Simulation summary

| Compound | System | Method | Shortest Al–Ni interatomic distance [Å] | Minimum Al-Al distance [Å] | Expansion normal to the boundary relative to the clean boundary [Å] |
|---|---|---|---|---|---|
| Σ5 (210)[001] symmetric tilt GB in CsCl-type NiAl with Al on Ni sites | solute concentration per unit boundary area: 1.36 nm⁻² | r2SCAN | 2.37 | 2.58 | 0.06 |